Calculated properties

crystal & space group & case & theory & remark & result \\
\hline
LiV(PO$_4$)F & P$\bar{1}$ & - & r2SCAN+U+rVV10 & the magnetic order is undecided & net magnetic moment 0.25 μB/atom \\
Mn3Ga4 & C2/m & - & PBEsol+DMFT at 600 K with a fixed double counting, paramagnetic & - & paramagnet's gap by DMFT 0.0 eV; largest instantaneous local moment along one axis by DMFT 3.23 μB; paramagnet's largest lasting local moment along one axis by DMFT 2.90 μB \\
Mn$_2$SbO$_2$(AsO$_4$) & Pnma & - & HSE06 & - & largest atomic moment 4.11 μB; magnetisation 0.00 T; lead of parallel spins over the best other order -11 meV per magnetic atom \\
HoGaO$_3$ & Pnma & - & r²SCAN & - & density 8.66 g/cm³; energy above competing phases 27 meV/atom \\
BaSiO$_3$ & P2$_1$/c & - & diffusion Monte Carlo on cohesion (with LDA's fixed nodes, against r2SCAN) & - & correction by diffusion Monte Carlo to the cohesive energy -0.01 eV per atom \\
Chevrel phase LuMo$_6$S$_8$ & - & - & PBEsol with the coupling to phonons & - & Sommerfeld coefficient γ 22.56 mJ/(mol K²) \\
Zr2Ta3Ge4 & P21/c & - & r²SCAN & - & net magnetic moment 0.00 μB/atom \\
Sc2TeS2 & Immm & - & r2SCAN+rVV10 & - & bulk modulus 57 GPa \\
V$_2$CP MAX phase & - & - & r²SCAN & - & shear modulus 164 GPa; Young's modulus 400 GPa \\
TiTa$_5$C$_3$ (0 1 0) surface & C2/m & - & r²SCAN & - & surface energy 3.08 J/m2 \\
AgCu$_2$SbTe$_4$ (2 1 3) surface & I$\bar{4}$ & - & r2SCAN+rVV10 & - & surface energy 0.43 J/m2 \\
1T-CrSe$_2$ & - & - & r²SCAN & - & net magnetic moment 0.77 μB/atom \\
Cu$_5$V$_2$O$_{10}$ & P2$_1$/c & transition: Curie & r2SCAN+U fit to orders & - & Curie-Weiss temperature by the fit to orders -60 K \\
Ca2BiMnO6 & Cmc21 & (110) surface & r²SCAN & - & surface energy 0.70 J/m2 \\
Ca$_2$NI & R$\bar{3}$m & - & r2SCAN+rVV10 & - & volume 22.4 Å³/atom \\
ilmenite AgSbO$_3$ & R$\bar{3}$ & - & r²SCAN & - & density 6.67 g/cm³; energy above competing phases 19 meV/atom; cohesive energy 3.92 eV/atom \\